ordered CdS0.875Se0.125 [P3m1] / PW91 / calculated band gap 0.76 eV
Sn3Cu12Sb [Pmm2], under biaxial strain of -0.75% in the (001) plane / r2SCAN / calculated band gap 0.00 eV
RbB3C5 [Amm2] / PBEsol / calculated band gap 0.00 eV
ZrPd2NiGe4 [Pm] / PBEsol / energy of formation -0.41 eV per atom